Simulation summary

compound; space group; method; shear modulus [GPa]; Young's modulus [GPa]
Sc₅MgZn₆ intermetallic; Immm; r2SCAN; 47; 118
LuMgPb; I4/mmm; r2SCAN; 38; 94